Comparing methods with experiment: Grüneisen parameter at 300 K

corundum-type Ti2O3 (R-3c)
- calculated, a learned potential, quasi-harmonic to first order, on a structure that the potential relaxed and DFT didn't: 1.1
- calculated, r2SCAN+rVV10, quasi-harmonic to first order: 1.29
- measured: 1.134 (α-Al2O3 type (trigonal), single crystal, 296 K, from Hill average bulk modulus, ultrasonic pulse)

rock-salt RbI (Fm-3m)
- calculated, PET-OMAD-S (machine-learned potential): 1.673
- calculated, DFT-r2SCAN: 1.588
- calculated, DFT-PBE: 1.665
- calculated, DFT-PBEsol: 1.625
- calculated, DFT (LDA): 1.517
- measured: 1.511 (rock salt, single crystal, 298 K)
- measured: 1.5 (expansion)

hcp Sc (P63/mmc)
- calculated, DFT-r2SCAN: 0.804
- calculated, DFT-PBEsol: 0.874
- calculated, PET-OMAD-S (machine-learned potential): 0.732
- measured: 1.16 (hcp (α), 298 K)
- measured: 1.17

C (Fd-3m)
- calculated, PET-OMAD-S (machine-learned potential): 0.834
- calculated, DFT-r2SCAN: 0.781
- calculated, DFT-PBE: 0.769
- calculated, DFT (LDA): 0.749
- calculated, DFT-PBEsol: 0.753
- measured: 1.1 (diamond, 298 K, from expansion)